DFT results

[r2SCAN meta-GGA] V4GaSn (P4/mmm, No. 123): volume dependence of the magnetic moment, ∂ln m/∂ln V = 3.13, bulk modulus = 115 GPa
[r2SCAN meta-GGA] Y2Pt2Zn (Immm, No. 71): lightness (L*) = 78, redness (a*) = 0.00, yellowness (b*) = 15, C* = 15
[r2SCAN meta-GGA] SrZn2P2 (P-3m1, No. 164): effective mass of electrons = 0.34 m_0
[r2SCAN meta-GGA] Mg2NiSn2 (I41/amd, No. 141): small-sphere absorption in water over the 400–700 nm range = 19 μm²/μm³, small-sphere absorption in water over the 700–1350 nm range = 3.5 μm²/μm³